BaZn2Ge2 (Fmmm) by rVV10 (remark: doubtful: it includes the strain energy of another functional's geometry) → formation energy from the elements -0.38 eV atom⁻¹
Nb2CSi (P63/mmc, no. 194) by HSE12 → frequency of the lowest Γ-point optical mode (negative values denote imaginary frequencies) 117.6 1/cm
HfZr2SiO8 (I-42m, no. 121), external pressure of 20 GPa by HSE06 hybrid DFT → volume per atom 9.9 Å3/atom
SrCd2TeO6 (R-3, no. 148) by optPBE-vdW → C33 162.9 GPa, C44 51.64 GPa, VRH Poisson's ratio 0.286, polycrystalline longitudinal sound velocity 5.414 km s⁻¹, aggregate shear-wave velocity VS 2.965 km s⁻¹, Debye temperature ΘD from the average sound velocity 403.4 K
Cs2LiRhCl6 (P-3m1, no. 164) by HSE06 hybrid DFT → calculated lowest direct band-gap energy E_dir 3.523 eV
PdGeSe4 (P2/m, no. 10) by SevenNet-l3i5 (machine-learned potential) (remark: doubtful: it includes the strain energy of another functional's geometry) → formation energy from the elements -0.22 eV atom⁻¹
Be3Zn3S4Te2 (P3m1, no. 156) by PET-OMat-S (machine-learned potential) → frequency of the lowest Γ-point optical mode (negative values denote imaginary frequencies) 36.37 1/cm, direction-averaged lattice contribution to the thermal conductivity at 300 K 11.46 W/m·K, in-plane (⊥ c) lattice thermal conductivity at 300 K 12.74 W/m·K, lattice thermal conductivity in the c direction at 300 K 8.918 W/m·K, average lattice thermal conductivity of the isotopically pure crystal at 300 K 12.15 W/m·K
Ac4SeS3Cl4 (P-43m, no. 215) by DFT (PBEsol) → total (electronic + ionic) dielectric constant 12.4
FrScTe2 (P63/mmc, no. 194) by PET-MAD-S 1.6 (machine-learned potential) → isotropic shear modulus μ (Hill approximation) 17.43 GPa, E_Hill 43.81 GPa, C11 52.42 GPa, C12 16.11 GPa, C13 18.61 GPa, C33 60.02 GPa
rhombohedral Ba2BiSbO6, using the Sr2BiSbO6 cell parameters by PBEsol+U+D3(BJ) (remark: without LO-TO splitting) → ω_max(Γ) 726 1/cm
Cs2La2ZnCdSe6 (Amm2, no. 38) by DFT (PBEsol) (remark: without LO-TO splitting) → ω_max(Γ) 225 1/cm
ZnSiO3 (Amm2, no. 38) by DD-r2SCANH → calculated E_gap 7.09 eV
Zr3N2 (R3m, no. 160) by DFT (PBEsol) (remark: doubtful: two programs disagree under PBEsol) → formation energy from the elements -1.51 eV atom⁻¹
Rb2AcLaSe4 (P2/m) by DSH → calculated E_gap 3.94 eV
Li2TlGaSe4 (I-4, no. 82) by DFT (PBEsol) → frequency of the lowest Γ-point optical mode (negative values denote imaginary frequencies) 51.68 1/cm, mean high-frequency relative permittivity 7.094, directionally averaged long-wavelength refractive index 2.663
HfZn5 (Cmmm, no. 65) by DFT (PBEsol) (remark: without LO-TO splitting) → ω_max(Γ) 200 1/cm
Cs2S2O5 (P1, no. 1) by HSE06+BSE → lowest direct exciton binding energy 2.231 eV, lowest optically allowed excitonic transition energy 3.108 eV, 589 nm refractive index with excitonic contributions included 1.733
ZrInAl2 (I-4m2) by HISS → calculated E_gap 0.00 eV
Ag3VTe4 (P-43m) by PET-OMAD-S+D3(BJ) (machine-learned potential) → bulk modulus K 24 GPa
La2PdZnAs2O2 (P-4m2, no. 115), uniaxial [100] strain of -0.8% by rev-vdW-DF2 → mean density of states in a window of roughly ±0.2 eV centred on EF 0.451 states/eV per atom
Cs3KRb2Au3F3 (Cm) by r2SCAN meta-GGA → average of the 6 shortest interatomic distances from the F site 2.959 Å
MgZn2SSe2 (I-4m2, no. 119), +1% biaxial strain parallel to (100) by HSE06 hybrid DFT → calculated lowest direct band-gap energy E_dir 2.933 eV
hexagonal-diamond Ge (P63/mmc), -3% uniaxial strain along [1-100] by DFT (PBEsol) → energy relative to the unstrained structure 8.386 meV per atom, uniaxial stress (tension positive) -3.918 GPa
Sr3Ca2Bi2O2 (P-4m2, no. 115) by MACE-MPA-0 (machine-learned potential) → bulk modulus K 45 GPa
RbMg4P2As (P4/mmm) by PET-OMat-S (machine-learned potential) → formation energy from the elements -0.64 eV atom⁻¹
Pb2Zn2S3Te (Pm) by HISS (remark: doubtful) → conduction-band effective mass 0.46 m0
Pt5In (P-62m, no. 189) by r2SCAN+D3(BJ) → formation energy from the elements -0.23 eV atom⁻¹
MoW3 (Immm, no. 71), -1% biaxial strain parallel to (010) by HSEsol → volume per atom 15.3 Å3/atom
CsKSeS (P3m1) by r2SCAN meta-GGA (remark: doubtful: two programs disagree under PBEsol) → mh* (harmonic average over directions) 2.895 m0
Cs2SrCdCl6 (Fm-3m, no. 225), -1.6% biaxial strain parallel to (110) by HSE06 hybrid DFT → calculated E_gap 5.63 eV
PtAu5 (C2/m), at 4 GPa by DFT (PBEsol) → frequency of the lowest Γ-point optical mode (negative values denote imaginary frequencies) 65.87 1/cm
PtIr2Cu3 (P-6m2, no. 187) by LDA (VWN) → mean density of states in a window of roughly ±0.2 eV centred on EF 1.077 states/eV per atom